{"compound": "2H-SnS2", "space_group": "No. 164", "system": "sheet, 1 monolayer", "expt.": "SnS2 (P-3m1): electron affinity = 4.16 eV (single crystal, 300 K, slight surface contamination, possible band bending, XPS and IPES)", "method": "r2SCAN+D3(BJ)", "CBM depth below vacuum [eV]": 5.12}